Calculated properties

Y<sub>3</sub>PdIn<sub>5</sub> in P-62m, no. 189, -1.5% uniaxial strain along [1-100] by HSE06 => average DOS within approximately ±0.2 eV of the Fermi level 0.242 states/eV per atom, energy relative to the unstrained structure 1.822 meV atom⁻¹, σ (uniaxial, tension positive) -1.682 GPa
CaFeIrGe2 in I-4m2 by BEEF-vdW => average DOS within approximately ±0.2 eV of the Fermi level 0.702 states/eV per atom, spin polarization near the Fermi level -53.05 %, highest spin magnetic moment among all atomic sites 1.193 Bohr magnetons, magnetocrystalline anisotropy energy (positive for an easy axis) -0.426 meV atom⁻¹, uniaxial magnetocrystalline anisotropy constant K<sub>u</sub> (positive for easy axis) -3.821 MJ/m³, orbital contribution to the magnetic moment of the most magnetic element -0.002 Bohr magnetons